DFT results

With GGA-PBEsol, we obtain for the neutral vacancy in α-aluminum (27-atom supercell) (remark: doubtful: the k-mesh, or the interpolation on it, may be too coarse) a density of states within about 0.4 eV of the Fermi level of 0.365 states/eV per atom.
With GGA-PBEsol, we obtain for the (11$\bar{2}$0) surface plane of PdAuSn$_{2}$ [P$\bar{3}$m1, No. 164] (4.2-Å-thick slab) a work function of 4.42 eV.
With PW91, we obtain for the (0001) surface plane of NbMo$_{2}$ [P$\bar{3}$m1, No. 164] (14.0-Å-thick slab) (remark: doubtful: it includes the strain energy of another functional's geometry) a surface energy of 3.03 J/m².
With PET-MAD-S 1.6 (machine-learned potential), we obtain for TiPdSi$_{2}$ [P2$_{1}$/m, No. 11] a bulk modulus of 124 GPa.
Calculations on antimony on the silicon site (site 1 of 4) in Sn$_{2}$Si$_{4}$C$_{5}$Ge [Cm, No. 8] (sublattice concentration 1/12) with GGA-PBEsol yield a substitution energy of 3.23 eV.
With GGA-PBEsol, we obtain for Ca$_{3}$AsPO$_{8}$ [R3m, No. 160] a mean electronic relative permittivity of 3.411, a long-wavelength refractive index (mean over directions) of 1.847 and a birefringence (extraordinary less ordinary index) of 0.019.
With GGA-PBEsol, we obtain for the (11-20) surface of PdNiSi4 [R-3m] (7.9 Å film) a surface energy of 1.09 J/m².
With GGA-PBE, we obtain for the (10$\bar{1}$0) surface plane of Sn$_{3}$SeTe$_{2}$ [P$\bar{3}$m1, No. 164] (7.6-Å-thick slab) an ionization energy of 4.46 eV.
Calculations on Ti4Mo3WC4N4 [P3m1] with MACE-MPA-0 (machine-learned potential) yield a volume of 10.2 Å³ per atom.
Calculations on Fe$_{2}$Ni [P$\bar{3}$m1, No. 164] with GGA-PBEsol yield a density of states within about 0.2 eV of the Fermi level of 1.300 states/eV per atom, a mean Fermi velocity of 2.587 10⁵ m/s, a spin polarisation near the Fermi level of -51.06 % and a largest spin moment on one atom of 2.419 μB.
With PET-MAD-S 1.6 (machine-learned potential), we obtain for ordered TiSi$_{0.5}$Sn$_{0.5}$ [Pmn2$_{1}$, No. 31] a formation energy of -0.41 eV per atom.
With GGA-PBE, we obtain for PbRuO4 [P-421m] a formation energy of -0.90 eV per atom.
With r²SCAN, we obtain for bismuth on the tin site in ordered Sn$_{0.5}$Ge$_{0.5}$O$_{2}$ [P$\bar{4}$2$_{1}$m, No. 113] (sublattice concentration 1/4) a lattice constant a of 4.630 Å, a lattice constant c of 6.196 Å, a mean distance from the doped site to its 6 nearest neighbours of 2.167 Å and a change in volume per atom of 3.412 %.
Calculations on a neutral nitrogen-site vacancy (site 1 of 2) in Hf$_{2}$NbN$_{3}$ [Immm, No. 71] (30 atoms per supercell, pure elements as reference) with PET-OMat-S (machine-learned potential) yield a formation energy of 2.93 eV.
Calculations on a neutral carbon-site vacancy (site 1 of 3) in 6H-silicon carbide [P6$_{3}$mc, No. 186] (48-atom supercell) with PBE0@PBE yield a theoretical widest gap near the Fermi level of 1.427 eV and a theoretical gap between filled and empty levels of 1.066 eV. Experiment gives undoped SiC (6H, P63mc) a band gap of 2.86 eV (300 K).
With PBEsol+D3(BJ), we obtain for ordered SnS$_{1.5}$Se$_{0.5}$ [R$\bar{3}$m, No. 166] a theoretical band gap of 0.67 eV.
With HSEsol, we obtain for Tl$_{6}$NbAsSe$_{8}$ [P$\bar{4}$3m, No. 215] a theoretical band gap of 1.52 eV.
With GGA-PBEsol, we obtain for Co$_{3}$Fe [Pm$\bar{3}$m, No. 221] a formation energy of 0.02 eV per atom.
Calculations on half-Heusler TiNiSi with MACE-MPA-0+D3(BJ) (machine-learned potential) yield a formation energy of -0.74 eV per atom.
With GGA-PBE, we obtain for ordered AlP$_{0.5}$As$_{0.5}$ [R3m, No. 160] (+1.2% biaxial epitaxial strain on (0001), i.e. {111} referred to the cubic parent cell) a lattice constant a of 4.019 Å and a lattice constant c of 19.35 Å.
Calculations on germanium on the gallium site in ordered In$_{0.75}$Ga$_{0.25}$Se$_{0.75}$S$_{0.25}$ [P3m1, No. 156] (sublattice concentration 1/4) with PET-OMat-S+D3(BJ) (machine-learned potential) yield a substitution energy of 1.17 eV.
Calculations on ordered Si$_{0.25}$Ge$_{0.75}$O$_{2}$ [P3, No. 143] with GGA-PBE yield a volume of 17.7 Å³ per atom.
With LDA, we obtain for Mn$_{2}$IrGe [F$\bar{4}$3m, No. 216] a magnetic moment of 0.75 μB per atom.
Calculations on a (100) film of IrRh5 (about 13 Å thick ({111} on the underlying cubic axes), with Pt for the outermost Rh) with LDA yield a work function of 5.92 eV.